First-principles data

Shear displacement of 1/2[1-11] across the (110) slip plane in WSi2 (tungsten silicide) (space group I4/mmm, no. 139) (glide-plane interlayer distance 2.29 Å, biaxially compressed by 2% parallel to the slip plane) was studied in r2SCAN meta-GGA (remark: not checked against measurements), where its unstable stacking fault energy γ_usf with relaxation only normal to the slip plane equals 2706 mJ/m², its fractional slip displacement at the energy maximum, relaxed only along the plane normal equals 0.27 and its ideal shear strength (atoms relaxed only normal to the slip plane) equals 34.19 GPa.

Within r2SCAN meta-GGA, shear displacement of 1/2[1-10] across the (111) slip plane in C (space group Fd-3m, no. 227) (shuffle set, free-hole concentration of 2×10²⁰ cm⁻³) (remark: not checked against measurements) is found to have an unstable stacking-fault energy, also relaxed sideways of 8816 mJ/m² and a fractional slip displacement at the energy maximum, with lateral as well as normal relaxation of 0.5.